We ran HSE06-D3(BJ)//r2SCAN+rVV10 on the reaction C3H9OSi* + H2 → C3H10OSi + H* at a full inhibitor layer of (dimethylamino)trimethylsilane (bound by SiMe3(NMe2) + H* → SiC3H9* + C2H7N; 3.4 per nm²) on amorphous TiO2 with 4.1 OH per nm² (1.46 nm² cell) (remark: r2SCAN+rVV10 missed its lab check on layers' densities and losses; one patch of a glass that a learned potential made) and found that its activation barrier (from the adsorbed state) is 1.74 eV, its transition-state energy (relative to the separated reactants) is 1.63 eV, its reaction energy (from the separated reactants to the adsorbed products) is 1.54 eV, its reaction energy (from the separated reactants to the separated products) is 2.15 eV and its desorption energy of the gaseous product is 0.61 eV. We ran optB88-vdW//r2SCAN+rVV10 on the reaction Hf(OtBu)4 → C16H35HfO4* + H* (by C-H scission; Hf(OtBu)4 = tetrakis(tert-butoxo)hafnium) at a full inhibitor layer of 3-hexyne (bound by hexyne → C6H9* + ½ H2; 3.4 per nm²), less one molecule per cell, on clean (110) surface of tungsten (supercell area of 1.48 nm²) (remark: not checked against measurements; an unconfirmed saddle; its electronic state is in doubt) and found that its activation barrier (from the adsorbed state) is 1.35 eV. When the etch step *Hf + *OH + HI(g) → *Hf-I + H2O(g) (HI turning OH into H2O) on monoclinic HfO$_{2}$(001) with 7.6 bridging OH nm⁻² (cell area 1.06 nm²) is calculated with ωB97M-V//r2SCAN+rVV10 (remark: not checked against measurements; a barrierless path may exist), the activation barrier (from the adsorbed state) is 0.26 eV, the transition-state energy (relative to the separated reactants) is -0.24 eV, the reverse barrier (from the adsorbed products) is 0.75 eV and the overall barrier (largest rise from any state to a later one, desorption included) is 1.27 eV. When the reaction N-H* + SiH3(NSi2H6) → N-SiH3* + disilazane (first ligand exchange) on β-Si$_{3}$N$_{4}$(0001) surface with 6.0 NH$_{2}$/nm² and 6.0 NH/nm² (surface supercell of 1.50 nm²) is calculated with RPBE//r2SCAN+rVV10 (remark: r2SCAN+rVV10 missed its lab check on barriers; a higher saddle may lie on the way; a lower path may exist), the activation barrier (from the adsorbed state) is 1.18 eV, the transition-state energy (relative to the separated reactants) is 1.56 eV, the reverse barrier (from the adsorbed products) is 1.14 eV and the overall barrier (largest rise from any state to a later one, desorption included) is 1.56 eV. We ran r2SCAN+rVV10 on the etch step *RuOCl2 + *Cl → RuOCl3(g) (the Ru is an adatom, and takes Cl from the terrace) on Ru(0001) with 6.0×10¹⁴ cm⁻² Cl adsorbed on the terrace (cell area 1.01 nm²) (remark: not checked against measurements; a structure isn't fully relaxed) and found that its activation barrier is 0.24 eV and its reverse barrier (from the adsorbed products) is 0.08 eV. We ran r2SCAN+rVV10 on the etch step (*Si)2(*SiH)SiCl + Cl2(g) → (*Si)2SiCl2 + *SiHCl (Cl2 breaking the Si-Si dimer bond) on Si(100)-(2×1) slab fully H-capped at the dimers, one H per dimer atom (cell area 1.18 nm²) (remark: this method missed its lab check on barriers; a lower path may exist) and found that its activation barrier (from the adsorbed state) is 0.39 eV, its transition-state energy (relative to the separated reactants) is 0.12 eV, its reverse barrier is 3.53 eV and its overall barrier (largest rise from any state to a later one) is 0.39 eV. We ran optB88-vdW//r2SCAN+rVV10 on the reaction SiMe3(NMe2) → SiMe3* + NMe2* (SiMe3(NMe2) = (dimethylamino)trimethylsilane) on clean (100) surface of copper (supercell area of 1.01 nm²) (remark: r2SCAN+rVV10 missed its lab check on barriers; a lower path may exist) and found that its activation barrier (from the adsorbed state) is 1.82 eV and its transition-state energy (relative to the separated reactants) is 0.92 eV. We ran rev-vdW-DF2//r2SCAN+rVV10 on the reaction H* + H* → H2(g) (recombinative desorption) at the two atoms of one dimer (Si-H and Si-H) on Si(001)-2x1:H containing one surface Sn atom, placed at the closest like site that is not a bonded neighbour of the reaction site (surface supercell of 2.36 nm²) (remark: r2SCAN+rVV10 missed its lab check on barriers) and found that its activation barrier is 2.51 eV and its reverse barrier (from the adsorbed products) is 0.63 eV. We ran r2SCAN+rVV10 on the reaction MoCl5 → MoCl4* + Cl* at a full inhibitor layer of pinacolborane (bound by HBpin → BC6H12O2* + ½ H2; 2.6 per nm²) on clean (110) surface of molybdenum (supercell area of 1.54 nm²) (remark: not checked against measurements; an unconfirmed saddle; the adsorbed precursor is ionized, so this holds only at about one per cell) and found that its activation barrier (from the adsorbed state) is 1.56 eV. When the reaction BH3(g) → BH2* + H* (dissociative adsorption) at the two atoms of one dimer (bare Ge and bare Ge) on clean Si(001)-2×1 (2.36 nm² cell) is calculated with RPBE//r2SCAN+rVV10 (remark: r2SCAN+rVV10 missed its lab check on barriers), the activation barrier (from the adsorbed state) is 0.15 eV, the transition-state energy (relative to the separated reactants) is -0.77 eV and the reverse barrier is 0.14 eV. When the reaction Si2H6(g) → Si2H5* + H* (dissociative adsorption) at the two atoms of one dimer (bare Si and bare Si) on clean Si(001)-2×1, with one Sb atom just under the site (2.36 nm² cell) is calculated with HSE06-D3(BJ)//r2SCAN+rVV10 (remark: r2SCAN+rVV10 missed its lab check on barriers; its electronic state is in doubt), the activation barrier (from the adsorbed state) is 0.41 eV, the transition-state energy (relative to the separated reactants) is -0.37 eV, the reverse barrier is 2.20 eV and the overall barrier (largest rise from any state to a later one) is 0.41 eV. When the etch step (*O)2SiF(OH) + HF(g) + H2O(g) → (*O)2SiF2 + H2O(g) + H2O(g) (HF replacing OH, with H2O as the proton's relay) on amorphous SiO$_{2}$ surface with an OH density of 4.1 nm⁻² (starting geometry around one Si atom: Si-F bond of 1.59 Å, Si-O bonds of 1.59, 1.61 and 1.63 Å, in a cell of 1.45 nm²) is calculated with ωB97M-V//r2SCAN+rVV10 (remark: r2SCAN+rVV10 missed its lab check on barriers; one patch of a glass that a learned potential made; one site of one small amorphous model; the products lie above the transition state; the reference surface relaxed to a lower form; the saddle covers only part of the step; the surface is metastable, as it has a lower form), the activation barrier (from the adsorbed state) is 0.58 eV, the transition-state energy (relative to the separated reactants) is -0.64 eV and the overall barrier (largest rise from any state to a later one, desorption included) is 1.10 eV. When the etch step HF(g) → F (on 2 In) + H (on 1 O) (HF splitting its H-F bond, starting over In and O) on bare (111) surface of cubic bixbyite In$_{2}$O$_{3}$ (in-plane cell area of 1.78 nm²) is calculated with r2SCAN+rVV10 (remark: not checked against measurements; no saddle was found), the activation barrier (from the start of the path) is 0.00 eV. When the reaction SiH3* → SiH2* + H* (decomposition of an adsorbed fragment; the group's H moves to a surface Si atom that is two bonds from its site) at two neighbouring top atoms (Si-SiH3 and bare Si) on otherwise H-covered 4H-SiC(0001) (0.98 nm² cell) is calculated with HSE06-D3(BJ)//r2SCAN+rVV10 (remark: r2SCAN+rVV10 missed its lab check on barriers), the activation barrier is 0.41 eV and the reverse barrier is 0.59 eV. We ran rev-vdW-DF2//r2SCAN+rVV10 on the reaction C4H9S* + H2O → BuSH + OH* at a full inhibitor layer of butanethiol (bound by BuSH + OH* → C4H9S* + H2O; 3.1 per nm²) on amorphous Ta$_{2}$O$_{5}$ surface with an OH density of 4.7 nm⁻² (supercell area of 1.27 nm²) (remark: r2SCAN+rVV10 missed its lab check on layers' densities and losses; one patch of a glass that a learned potential made; the slab has a lower form) and found that its activation barrier (from the adsorbed state) is 0.56 eV, its transition-state energy (relative to the separated reactants) is -0.20 eV, its reaction energy (from the separated reactants to the adsorbed products) is -0.64 eV, its reaction energy (from the separated reactants to the separated products) is 0.10 eV and its desorption energy of the gaseous product is 0.74 eV. When the ligand transfer F* + SiCl2(CH3)2 → Cl* + SiFCl(CH3)2, which hands Cl to the added Zr atom (originally bonded to 6 F) on β-ZrF4(100) with one added ZrF4 unit (1.54 nm² cell) is calculated with rev-vdW-DF2//r2SCAN+rVV10 (remark: r2SCAN+rVV10 missed its lab check on barriers), the activation barrier (from the adsorbed state) is 0.64 eV, the transition-state energy (relative to the separated reactants) is 0.10 eV, the reverse barrier (from the adsorbed products) is 0.79 eV and the overall barrier (largest rise from any state to a later one, desorption included) is 0.73 eV. When the reaction H* + H* → H2(g) (recombinative desorption) at an adatom and the nearest rest atom (N-H and Ga-H) on 2×2-reconstructed GaN(0001) surface with N adatoms and H coverage (surface supercell of 1.05 nm²) is calculated with HSE06-D3(BJ)//r2SCAN+rVV10 (remark: r2SCAN+rVV10 missed its lab check on barriers), the activation barrier is 3.20 eV and the reverse barrier (from the adsorbed products) is 0.25 eV. We ran RPBE//r2SCAN+rVV10 on the etch step *NbCl2 + *Cl → NbCl3(g) (the Nb is an adatom, and takes Cl from the terrace) on Nb(110) with 0.8×10¹⁴ cm⁻² Cl adsorbed on the terrace (cell area 1.23 nm²) (remark: not checked against measurements; a higher saddle may lie on the way; the saddle may be that of another motion) and found that its activation barrier is 0.53 eV and its reverse barrier (from the adsorbed products) is 0.07 eV. We ran RPBE//r2SCAN+rVV10 on the reaction H* + H* → H2(g) (recombinative desorption) at neighbouring atoms of two dimers in one row (Ge-H and Ge-H) on H-covered Ge(001) with 2×1 reconstruction, in which the first atom is dimerized with one C atom (surface supercell of 2.56 nm²) (remark: r2SCAN+rVV10 missed its lab check on barriers) and found that its activation barrier is 1.42 eV and its reverse barrier (from the adsorbed products) is 0.37 eV. We ran r2SCAN+rVV10 on the reaction SiMe2(C2H4CF3)(NMe2) → SiMe2(C2H4CF3)* + NMe2* (SiMe2(C2H4CF3)(NMe2) = (dimethylamino)dimethyl(3,3,3-trifluoropropyl)silane) on amorphous Al$_{2}$O$_{3}$ surface with an OH density of 7.2 nm⁻² (supercell area of 1.11 nm²) (remark: this method missed its lab check on barriers; crowded by its periodic images; one patch of a glass that a learned potential made; other bonds change too; the slab has a lower form) and found that its activation barrier (from the adsorbed state) is 1.52 eV and its transition-state energy (relative to the separated reactants) is 0.08 eV. We ran rev-vdW-DF2 on r2SCAN+rVV10 geometries on the reaction Si-CH3 + H2O → Si-OH + CH4 of one molecule with one Si-CH3 bond in Si$_{27}$C$_{18}$O$_{45}$H$_{54}$ model of organosilicate glass (SiCOH) with a methyl-to-silicon ratio of 2:3 (at the bond with the lowest TS energy found) (remark: barely checked against measurements; the glass is a bond-switching model; probably about 0.2 eV too low, to judge by coupled cluster on molecules) and found that its activation barrier (from the molecule's lowest state beside the bond) is 1.93 eV. When the reaction Mg(C5H5)2(g) → MgC5H5* + C5H5* (dissociative adsorption; MgC5H5 goes to the As atom and C5H5 to the Ga atom) at two bonded surface atoms (bare Ga and bare As) on clean GaAs(110) (1.35 nm² cell) is calculated with r2SCAN+rVV10 (remark: this method missed its lab check on barriers; the saddle covers only part of the step), the activation barrier (from the adsorbed state) is 0.62 eV, the transition-state energy (relative to the separated reactants) is -0.19 eV, the reverse barrier is 0.50 eV and the overall barrier (largest rise from any state to a later one) is 0.62 eV. When the reaction Mg(C5H5)2(g) → MgC5H5* + C5H5* (dissociative adsorption; MgC5H5 goes to the P atom and C5H5 to the In atom) at two bonded surface atoms (bare In and bare P) on clean (110)-oriented InP surface (surface supercell of 1.47 nm²) is calculated with ωB97M-V//r2SCAN+rVV10 (remark: r2SCAN+rVV10 missed its lab check on barriers; a higher saddle may lie on the way; the saddle covers only part of the step; the saddle may be that of another motion), the activation barrier (from the adsorbed state) is 1.01 eV, the transition-state energy (relative to the separated reactants) is -0.28 eV, the reverse barrier (from the adsorbed state) is 0.77 eV and the overall barrier (largest rise from any state to a later one) is 1.01 eV.